First-principles data

Q: What does r²SCAN give for interstitial Si (Si_i) diffusion in hexagonal Ta5N6 (space group P6_3/mcm, no. 193)?
A: The net Bader charge of the Si atom in the transition state is 2.20 e, the μ(Si) at the transition state is 0 μB, the transition-state relaxation volume is 14.3 Å^3 and the nearest silicon-nitrogen distance at the transition state is 1.76 angstrom.

Q: What does transition-state theory with Eckart tunneling on PBE0-D3(BJ)//ωB97X-D3(BJ) give for the gas-phase protolysis Ir(acac)(cod) + (CH3)2NNH2 → Ir(CH3N(CH3)NH)(cod) + Hacac (Hacac: acetylacetone (enol), acac: acetylacetonate, cod: 1,5-cyclooctadiene) (remark: the same calculation in ωB97M-V missed its lab check on rates)?
A: The log10 k at 100 °C (high-pressure limit, k in cm³ molecule⁻¹ s⁻¹) is -25.2, the log10 k at 200 °C (high-pressure limit, k in cm³ molecule⁻¹ s⁻¹) is -23.3, the log10 k at 300 °C (high-pressure limit, k in cm³ molecule⁻¹ s⁻¹) is -22.0 and the log10 k at 400 °C (high-pressure limit, k in cm³ molecule⁻¹ s⁻¹) is -21.0.

Task: estimate the r2SCAN on HSE06 geometries result for Hf-site Mg next to Hf-site Ta (Mg_Hf–Ta_Hf) in monoclinic HfO2 (charge -2, spin 1/2, about C1 symmetry, nucleus: O with 1 Hf at 1.97 Å, 1 Ta at 1.99 Å and 1 Mg at 2.15 Å, 1.99 Å from the atom with the most spin).
Answer: e²qQ/h for ¹⁷O -1.63 MHz and net spin within the atom's Voronoi cell 0.038 electrons

Q: What does LAK on r2SCAN geometries give for an O atom (bonded to 3 Ga; 3.44 Å from the defect) at an O vacancy (charge 0; the missing O was bonded to 3 Ga; nearest metals Ga at 1.5 Å, Ga at 1.6 Å, Ga at 2.6 Å, Ga at 3.5 Å and Zn at 3.5 Å) in amorphous In-Ga-Zn oxide (In:Ga:Zn = 1:4:1) (remark: such values missed their lab check; a learned potential made the glass)?
A: The C_Q(¹⁷O) is 4.92 MHz.

Task: estimate the LAK on r2SCAN geometries result for a Zn atom (bonded to 5 O; to 6 O without the defect; 2.64 Å from the defect) at an O vacancy holding one H (charge +1; as H on metal; the missing O was bonded to 2 Ga and 1 Zn; nearest metals Ga at 1.6 Å, Zn at 2.6 Å, Ga at 2.7 Å, Ga at 2.9 Å and Ga at 3.1 Å) in amorphous In-Ga-Zn oxide (In:Ga:Zn = 1:2:1) (remark: such values missed their lab check; a learned potential made the glass).
Answer: ⁶⁷Zn quadrupolar coupling constant C_Q -17.4 MHz

Task: estimate the HSE06 (relaxed in HSE06) result for a single Cl-for-O substitution in an amorphous oxide with cation composition In:Ga:Zn = 1:1:2 (on a host O site, original nearest neighbours Zn (1.97 Å), Zn (2.07 Å), In (2.13 Å) and In (2.29 Å)) (remark: a learned potential made the glass; not checked against measurements; one site in one model).
Answer: Fermi level, counted upwards from the conduction band minimum, at which the ion takes two electrons and parts into a neutral O vacancy and a distant ion (charge +1) 0.53 eV

Q: What does RPBE at r2SCAN's lattice give for N-site F next to Ga-site Fe (F_N–Fe_Ga) in GaN (charge +1, Cs symmetry, atom: the defect's F, with 3 Ga as neighbours)?
A: The largest wavenumber from the one-atom partial Hessian (rest of the lattice frozen) is 292 cm^-1.

Q: What does PBEsol ΔSCF on r2SCAN+rVV10 geometries give for a B atom (bonded to 3 F, and to O of the surface) of intact adsorbed BF3 on (OH + H)/Si0.5Ge0.5(100) (Si–OH and Ge–H on each dimer, alternate sides of the row) (θ = 0.82 nm⁻²) (remark: its lab check passed, but had no case like this; one random arrangement of the alloy)?
A: The binding energy E_b of the boron 1s level with respect to the vacuum level of the surface without adsorbates (calibrated to one measured line) is 198.96 eV.

Q: What does r2SCAN on r2SCAN+rVV10 geometries give for a slab model of the orthorhombic Pca21 Hf0.5Zr0.5O2 (101) surface (free-standing, 8 cation layers) (spontaneous polarization along c, Hf/Zr/Hf/Zr plane sequence, bare slab) (remark: not checked against measurements; it may have no barrier to the lower form; only metastable)?
A: The vacuum level offset ΔE_vac (positive polar face minus negative polar face) is -2.13 eV.

Task: estimate the optB88-vdW//rev-vdW-DF2 result for the elementary step SiH2Cl2* → SiH2Cl* + Cl* on the Si-precovered (7.6 per nm²) Si-terminated IrSi(011) surface, axes b < a < c (1.57 nm² surface supercell) (remark: the same calculation in rev-vdW-DF2 missed its lab check on clean surfaces' barriers; the clean surface's value is doubtful; it binds differently on the clean surface).
Answer: transition-state energy relative to that on the clean surface, both referenced to the gas phase 0.48 eV

Q: What does r2SCAN+rVV10 give for the reaction H2O(g) → OH* + H* (dissociative adsorption; OH goes to the Sn atom and H to the Ge atom) at the two atoms of one dimer (bare Ge and bare Sn) on H-terminated Ge(001)-(2×1) except at the reaction site (surface cell area 2.56 nm²) (remark: not checked against measurements)?
A: The energy of adsorption before reaction, with negative values for bound states is -0.61 eV and the energy of reaction, from isolated reactants to product is -1.05 eV.

Task: estimate the RPBE result for As substituting for Si at the metastable form of the coincidence interface of Si-terminated NiSi2(111) with N-terminated TiN(111) (Γ = 1/0.88 atoms/nm², 7:12 interface supercell, twisted by 10.9°, TiN lattice strained -2.8% and -2.8%) (remark: not checked against measurements; an idealized interface, with no sites tried inside the TiN; the clean interface may be only metastable).
Answer: energy of the solute at its most stable segregation site minus that on a substitutional site in bulk NiSi2 -0.38 eV

Task: estimate the r²SCAN result for an interstitial Mo atom in normal-density a-SiO2 generated by bond switching (defect charge +1, E_F at mid-gap, mean over cells (lowest-energy site in each)) (remark: not checked against measurements; the glass is a bond-switching model).
Answer: incorporation energy with respect to bulk Mo 4.17 eV and solution energy relative to a free molybdenum atom -1.44 eV

Task: estimate the LDA result for a bilayer of GaSe-type GaInTe2 (Te-Ga-In-Te from the bottom) sliding from AbbA BaaB to AbbA CbbC stacking (sites lettered from the bottom, anions in capitals) (remark: not checked against measurements; the LDA lacks long-range dispersion).
Answer: interlayer binding energy (in AbbA CbbC stacking) 10.73 meV/Å²

Q: What does optB86b-vdW on r2SCAN geometries give for Co diffusing by the vacancy mechanism in cubic NiSi2 (space group Fm-3m, no. 225) (solute Co substituted for Si plus an Si vacancy as the starting pair, whose minimum-energy configuration has Co on the Ni site, rich conditions bounded by the pure elements or by vacancies forming spontaneously, ignoring competing phases) (remark: the same calculation in r2SCAN missed its lab check; an upper bound; diffusion in real samples may be far faster)?
A: The E_a for diffusion, equilibrium c_v, Ni-rich is 1.61 eV and the E_a for diffusion, equilibrium c_v, Si-rich is 2.10 eV.

Q: What does LDA on r2SCAN+rVV10 geometries give for a shorted MIM capacitor with a wurtzite Al0.67Sc0.33N(0001) dielectric and Al(111) electrodes (8 cation planes thick, ordered alloy with zigzag chains of the rarer cation, fcc Al strained to fit the film, abrupt single-domain model, polarized from bottom to top, with one N moved from the film's outermost layer into the electrode at the top interface, one per 55 Å², neutral cell) (remark: not checked against measurements; an electrode reconstructed)?
A: The N transfer energy from the film into the electrode is 2.30 eV.